Task: estimate the r²SCAN result for an In atom (bonded to 5 O and 1 H; to 6 O without the defect; 1.87 Å from the defect) at an O vacancy holding one H (charge +1; as H on metal; the missing O was bonded to 3 In and 1 Zn; nearest metals Zn at 2.0 Å, In at 2.1 Å, In at 2.2 Å, In at 2.7 Å and Zn at 2.8 Å) in amorphous In-Zn mixed oxide with a molar In-to-Zn ratio of 1:3 (remark: not checked against measurements; a learned potential made the glass; without the cell's charged background, about 0.2 eV higher per unit of positive charge; with the core hole its sign may differ).
Answer: initial-state In 1s binding-energy shift (relative to its element's mean in the defect-free film) 0.03 eV and initial-state In 1s binding-energy shift (relative to the same atom without the defect) 0.14 eV

Q: What does HSE06 on r2SCAN geometries give for an O atom (bonded to 2 In, 1 Ga and 1 Zn; 3.49 Å from the defect) at interstitial H (charge +1; as a hydroxyl; nearest metals Ga at 2.5 Å, Zn at 2.6 Å, Zn at 2.7 Å, In at 2.7 Å and Zn at 3.1 Å) in amorphous InGaZnO4 (a-InGaZnO4) (remark: such values missed their lab check; a learned potential made the glass)?
A: The quadrupole coupling C_Q of ¹⁷O is 4.46 MHz.

Task: estimate the r2SCAN-D4/SMD//B3LYP-D4 result for the Si–N bond-breaking reaction between NH2O⁻ and a cluster mimicking silicon nitride (SiF3-NHSiH3) under aqueous conditions (3 extra explicit H2O, [etchant] = 1 M, associative alternative to the lowest pathway found) (remark: this method missed its lab check; rough, as a constrained structure stands in for a saddle; ωB97M-V's Si-N barriers are far below those from measured etch rates).
Answer: Gibbs energy barrier at 25 °C (largest rise from the reactants or any minimum reached first) 41.4 kJ/mol

Task: estimate the r²SCAN result for decohesion at a (111) layer of zinc atoms substituting for silicon in Si (elemental silicon) in Fd-3m (zinc sheet concentration 1.95/nm², equivalent to 1 in every 4 primitive planar cells, neutral supercell, split at an interlayer distance of 2.36 Å).
Answer: largest atomic magnetic moment (at a rigid opening of 1.4 Å) 0.16 μB, largest atomic magnetic moment (at a rigid opening of 2.2 Å) 0.24 μB and largest atomic magnetic moment (rigidly separated, far apart) 0.26 μB